Simulation summary

formula; symmetry; theory; result
orthorhombic B4IrY; Cmmm, orthorhombic; DFT (r2SCAN); "C44 179 GPa; C55 79.6 GPa; C66 188 GPa"
orthorhombic ordered Ta1.5Nb1.5Rh; Pmm2, orthorhombic; DFT (r2SCAN); "C11 438 GPa; C12 118 GPa; C13 123 GPa; C22 445 GPa; C23 113 GPa; C33 440 GPa"
tetragonal Ga2RhRu; P4/mmm, tetragonal; DFT (r2SCAN); "C11 359 GPa; C12 151 GPa; C13 154 GPa; C33 352 GPa; C44 108 GPa; C66 107 GPa"
orthorhombic MgPd2Si; Cmcm, orthorhombic; DFT (r2SCAN); "C11 122 GPa; C12 101 GPa; C13 100 GPa; C22 166 GPa; C23 84.7 GPa; C33 273 GPa"
rhombohedral Ca2Pd7Pt2Sr; R-3m, rhombohedral; DFT (r2SCAN); "C11 165 GPa; C12 94.0 GPa; C13 88.5 GPa; C33 203 GPa; C44 39.9 GPa; C14 16.0 GPa"
clinoenstatite-type magnesium metagermanate; -; DFT (r2SCAN); C46 23.4 GPa
monoclinic Re4Si7; Cm, monoclinic; DFT (r2SCAN); C46 8.4 GPa
La3P2; P-3m1; r2SCAN+rVV10; "C11 85.8 GPa; C12 31.6 GPa; C13 25.4 GPa; C33 72.1 GPa; C44 13.2 GPa; C14 -1.0 GPa"
rhombohedral MoSSe9Ta4; R3m, rhombohedral; r2SCAN+rVV10; "C11 173 GPa; C12 52.8 GPa; C13 9.3 GPa; C33 48.0 GPa; C44 11.7 GPa; C14 -3.0 GPa"
monoclinic Al4S7Sn; Pc, monoclinic; DFT (r2SCAN); "C11 84.0 GPa; C12 18.5 GPa; C13 11.9 GPa; C22 66.7 GPa; C23 15.6 GPa; C33 71.4 GPa"
C8H2Ag5N5O9; P-1; r2SCAN+rVV10; "C45 -0.3 GPa; C46 0.3 GPa; C56 0.0 GPa"
tetragonal AlCu3Pt4; I4/mmm, tetragonal; DFT (r2SCAN); "C11 302 GPa; C12 164 GPa; C13 195 GPa; C33 228 GPa; C44 102 GPa; C66 99.8 GPa"
monoclinic Hf2NiPd; C2/m, monoclinic; DFT (r2SCAN); "C11 270 GPa; C12 123 GPa; C13 112 GPa; C22 207 GPa; C23 121 GPa; C33 262 GPa"
full-Heusler Fe2SiZr; -; DFT (r2SCAN); "C11 415 GPa; C12 121 GPa; C44 114 GPa"
Y3In; P63/mmc; DFT (r2SCAN); "C11 86.6 GPa; C12 33.7 GPa; C13 29.6 GPa; C33 96.7 GPa; C44 32.9 GPa"
type III GdKO12P4; -; DFT (r2SCAN); "C11 99.5 GPa; C12 19.0 GPa; C13 37.2 GPa; C22 97.0 GPa; C23 32.9 GPa; C33 110 GPa"
tetragonal IrLa2P4Rh3; P-4m2, tetragonal; DFT (r2SCAN); "C11 253 GPa; C12 108 GPa; C13 130 GPa; C33 258 GPa; C44 93.8 GPa; C66 72.2 GPa"
C2HN3PbS; Pbca; r2SCAN+rVV10; "C11 21.4 GPa; C12 5.7 GPa; C13 19.2 GPa; C22 61.0 GPa; C23 12.0 GPa; C33 31.3 GPa"
cubic MnNbSb; F-43m, cubic; DFT (r2SCAN); "C11 203 GPa; C12 63.0 GPa; C44 70.4 GPa"
monoclinic Ag5F2Se; Cm, monoclinic; DFT (r2SCAN); "C44 15.6 GPa; C55 8.9 GPa; C66 15.9 GPa; C15 -4.0 GPa; C25 -0.2 GPa; C35 -9.0 GPa"
hexagonal CaCu2Ge; P6_3/mmc, hexagonal; DFT (r2SCAN); "C11 177 GPa; C12 63.1 GPa; C13 17.6 GPa; C33 95.4 GPa; C44 20.4 GPa"
tetragonal CoIn8Y2; P4/mmm, tetragonal; DFT (r2SCAN); "C11 118 GPa; C12 38.6 GPa; C13 39.4 GPa; C33 117 GPa; C44 30.5 GPa; C66 39.6 GPa"
monoclinic AlLaSe2; Pm, monoclinic; DFT (r2SCAN); "C11 91.1 GPa; C12 43.1 GPa; C13 37.4 GPa; C22 107 GPa; C23 38.9 GPa; C33 121 GPa"
W3Mn8Al; P3m1; DFT (r2SCAN); "C11 253 GPa; C12 31.3 GPa; C13 55.5 GPa; C33 314 GPa; C44 94.3 GPa; C14 0.5 GPa"
monoclinic SbSe4V; C2/m, monoclinic; r2SCAN+rVV10; "C44 47.5 GPa; C55 14.1 GPa; C66 6.6 GPa; C15 -1.3 GPa; C25 -1.3 GPa; C35 -16.6 GPa"
monoclinic ordered Ba0.5Ca0.5N2; C2, monoclinic; DFT (r2SCAN); "C11 99.6 GPa; C12 35.3 GPa; C13 43.3 GPa; C22 72.1 GPa; C23 43.7 GPa; C33 97.7 GPa"
HfSn(PO4)2; C2/m; DFT (r2SCAN); C46 15.9 GPa
cubic AsRhSe; P2_13, cubic; DFT (r2SCAN); "C11 305 GPa; C12 62.0 GPa; C44 76.7 GPa"
alpha-strontium monoaluminate; -; DFT (r2SCAN); "C44 53.1 GPa; C55 60.3 GPa; C66 42.3 GPa; C15 7.8 GPa; C25 -5.0 GPa; C35 -0.4 GPa"
orthorhombic Ag2Cr2MgO8; Amm2, orthorhombic; DFT (r2SCAN); "C44 9.7 GPa; C55 10.9 GPa; C66 9.4 GPa"
monoclinic P4W; C2/c, monoclinic; DFT (r2SCAN); "C11 325 GPa; C12 121 GPa; C13 53.6 GPa; C22 321 GPa; C23 43.3 GPa; C33 306 GPa"
orthorhombic FeN4SrZr2; Cmcm, orthorhombic; DFT (r2SCAN); "C11 325 GPa; C12 96.4 GPa; C13 83.9 GPa; C22 339 GPa; C23 102 GPa; C33 319 GPa"